- Zr₂SiN₄ (I4̄2d): PET-OMAD-S+D3(BJ) (machine-learned potential) bulk modulus 186 GPa
- InGa2Sb3As2P4 (P1): PET-MAD-S 1.6 (machine-learned potential) bulk modulus 46 GPa
- Co₂AlSb (Pmn2₁): MACE-MPA-0 (machine-learned potential) bulk modulus 135 GPa
- ordered InP₀.₅Sb₀.₅ (P4̄m2): LDA bulk modulus 56 GPa
- In₃P₂Sb (I4̄m2): MACE-MPA-0 (machine-learned potential) bulk modulus 56 GPa
- ScAl2 (Fd-3m), on the lattice of DyAl2: PBEsol bulk modulus 59 GPa
- Y₃TlZnP₄ (P4̄3m): LDA bulk modulus 47 GPa
- half-Heusler LaPtBi (F4̄3m): MACE-MPA-0 (machine-learned potential) bulk modulus 79 GPa
- MgBe₄SSe₄ (Imm2): PBEsol bulk modulus 74 GPa
- HgIn₂As₂Br₂ (C2): MACE-MPA-0 (machine-learned potential) (remark: doubtful: it relaxed to a cell whose proportions differ from the given one's by over 8%) bulk modulus 12 GPa
- LiMgF₃ (Pm3̄m): PBEsol bulk modulus 75 GPa
- BiSbTe₂ (P3m1): MACE-MPA-0+D3(BJ) (machine-learned potential) bulk modulus 40 GPa